DFT results

Hf2Nb2CN2 (space group No. 44)
functional: HSE
B0: 256 GPa

molybdenum(III) iodide (space group No. 12)
functional: r²SCAN
net spin moment: 0.00 μB/atom

Y2O2ClI (space group No. 99)
functional: HSE12s
calculated energy band gap: 4.55 eV

K2CsOBr (space group No. 123)
functional: GAM
Hill shear modulus: 10.42 GPa
aggregate Young's modulus Y (VRH): 26.01 GPa
elastic stiffness c11: 37.79 GPa
elastic stiffness c12: 12.30 GPa
elastic stiffness c13: 6.51 GPa

In2Al2Sb3As (space group No. 160)
functional: GGA-PBEsol
cell volume per atom: 30.3 Å3/atom

Cd3Sn2Te5 (space group No. 12)
functional: rev-vdW-DF2
density of states within about 0.2 eV of the Fermi energy: 0.223 states/eV per atom

LaSeCl (space group No. 59)
functional: SevenNet-0+D3(BJ) (machine-learned potential)
remark: doubtful: it relaxed to a cell whose proportions differ from the given one's by over 8%
cell volume per atom: 29.3 Å3/atom

Ti2Pt2NiCuAl2 (space group No. 115), under uniaxial strain of -3% in the [001] direction
functional: GGA-PBEsol
density of states within about 0.2 eV of the Fermi energy: 0.644 states/eV per atom
elastic strain energy: 1.392 meV atom⁻¹
σ (uniaxial, tension positive): -1.010 GPa

L12 Fe3Ga, (001) biaxial strain, ε = +2%
functional: r²SCAN
density of states within about 0.2 eV of the Fermi energy: 0.414 states/eV per atom
Fermi velocity averaged over the Fermi surface: 3.657 10⁵ m/s
spin polarization near the Fermi level: -37.19 %
largest local magnetic moment (spin contribution): 2.617 μB
elastic strain energy: 1.983 meV atom⁻¹
avg. in-plane stress (+ = tension): 1.365 GPa
expt.: unstrained Fe3Ga (Fm-3m): ordered moment = 1.5 μB (for Fe, 298 K, site A)

ordered Hg0.2Zn0.8Te (space group No. 160), at p = 1.5 GPa
functional: r²SCAN
calculated minimum vertical band gap: 0.975 eV

BaCaBO3F (space group P-6)
functional: r2SCAN+D3(BJ)-ATM
remark: without LO-TO splitting
highest Γ-point phonon frequency: 1262 cm^-1

ordered W2Al0.5Ga0.5 (space group No. 65)
functional: HSE
cell volume per atom: 15.4 Å3/atom

RuCu8 (space group No. 139)
functional: GGA-PBEsol
remark: without LO-TO splitting
highest Γ-point phonon frequency: 239 cm^-1

LuCuO2 (space group R-3m), +2% biaxial strain in the (10-10) plane
functional: GGA-PBEsol
lowest ω_opt(Γ) (< 0 if imaginary): 109.0 cm^-1

Co4ZrTaSi4 (space group Cmmm), -1.6% biaxial strain in the (001) plane
functional: MS-B86bl
density of states within about 0.2 eV of the Fermi energy: 0.395 states/eV per atom
elastic strain energy: 10.10 meV atom⁻¹
avg. in-plane stress (+ = tension): -7.901 GPa

Pb4SSe2Te (space group No. 160)
functional: HSE
calculated energy band gap: 0.91 eV